formula & system & method & remark & result \\
\hline
clean (100) facet of the cubic polymorph of TaN (distorted structure) & surface Ta atom (bonded to 5 N, and to Cl of the adsorbate; 0.6 Å below the adsorbate-free surface's top heavy atom; one of 4 alike) beside reacted SnCl4 (split into Cl2Sn (on Ta) and 2 × Cl (on Ta)), coverage = 0.65/nm2 & PBEsol ΔSCF on r²SCAN+rVV10 geometries & its lab check passed, but had no case like this; the thin slab distorts; the surface is metastable, as it has a lower form; the slab is probably too thin, so it may be 0.4 eV off; other products may be lower & XPS chemical shift of Ta 4f7/2 from the substrate component -0.03 eV \\
Si0.5Ge0.5(100)-(2×1), with one H on each dimer atom & Ta atom (bonded to H and 5 Cl) of intact adsorbed TaCl5, coverage 0.82 per nm² & r²SCAN ΔSCF on r²SCAN+rVV10 geometries & not checked against measurements; one random arrangement of the alloy; less sure, as electrons probably drifted into a level that the hole pulls down; less sure for a transition metal in a compound & EB(Ta 4f7/2) − EB(Ta 4f7/2 of Ta bonded to 5 Cl in gas-phase TaCl5) -2.35 eV; screening term in ΔEB(Ta 4f7/2) relative to Ta bound to 5 Cl in TaCl5(g) -1.72 eV \\